crystal & space group & system & theory & remark & net magnetic moment [μB/atom] \\
\hline
tetragonal Ti$_{3}$VO$_{8}$ & P$\bar{4}$m2, #115 & at 7.5 GPa & DFT (PBE) & - & 0.08 \\
monoclinic NaCo5O3F5 & Cm, #8 & -1.5% uniaxial strain along [010] & DFT (PBE) & not the ground state & 1.07 \\
MnO2 & P42nm & +1% uniaxial strain along [110] & PBE0 & - & 0.00 \\
rhombohedral CoAl$_{2}$CrO$_{6}$ & R3, #146 & - & r2SCAN meta-GGA & - & 0.30 \\
tetragonal MnFe$_{3}$ & P4/mmm, #123 & -1% biaxial strain in the (110) plane & DFT-LDA & - & 1.78 \\
monoclinic MoCrSb$_{4}$ & P2/m, #10 & -1% biaxial strain in the (001) plane & DFT (PBEsol) & - & 0.00 \\
MnP-type FeAs & Pnma & -0.75% biaxial strain in the (100) plane & LAK & - & 0.00 \\
hexagonal MnIn$_{2}$TiO$_{6}$ & P$\bar{6}$m2, #187 & -3% uniaxial strain along [11-20] & DFT-LDA & - & 0.35 \\